- Ru$_{2}$Si (Pnma), Si monovacancy: r2SCAN meta-GGA (remark: this method missed its lab check on diffusion in compounds; its lowest form is Ru vacancy plus Ru on Si's site) saddle-point energy relative to the unreconstructed defect (along b) 1.48 eV, migration barrier (along c) 2.87 eV, activation energy of diffusion, formation plus migration (along c, stoichiometric crystal at 300 °C) 5.11 eV, migration barrier counted from the lowest metastable state on its path (along c) 2.53 eV, saddle-point energy relative to the unreconstructed defect (along c) 2.30 eV